Within HSE, Al2Pt5La (I4/mmm) is found to have an atomic volume of 17 Å^3/atom.
Within HSE12s, LiGePSe (R3m) is found to have an atomic volume of 21 Å^3/atom.
AlGaO3 (Pmn21) was studied in BLYP, where its atomic volume equals 15 Å^3/atom.
Zn2PtNiSr (Cmcm) was studied in r²SCAN, where its atomic volume equals 18 Å^3/atom.
Within rVV10, BiSe2 (P-1) is found to have an atomic volume of 31 Å^3/atom.
Within PET-OMAD-S (machine-learned potential), KNaAg2C4N4 (P2/m) is found to have an atomic volume of 20 Å^3/atom.
InRu2Y3 (P4/mmm) (-1% biaxial strain in the (110) plane) was studied in SevenNet-l3i5 (machine-learned potential), where its atomic volume equals 22 Å^3/atom.
Co3ZrB (Pm-3m) was studied in MACE-MPA-0 (machine-learned potential), where its atomic volume equals 12 Å^3/atom.
InGaS3 (Cmc21) (+1.5% biaxial strain in the (010) plane) was studied in r²SCAN+D3(BJ), where its atomic volume equals 23 Å^3/atom.
Within LDA, Al2VHf (P4/mmm) is found to have an atomic volume of 16 Å^3/atom.
Co2LaSiGe (I4mm) was studied in SevenNet-l3i5 (machine-learned potential), where its atomic volume equals 17 Å^3/atom.
Ba2TiTaO6 (Fm-3m) was studied in SevenNet-0 (machine-learned potential), where its atomic volume equals 14 Å^3/atom.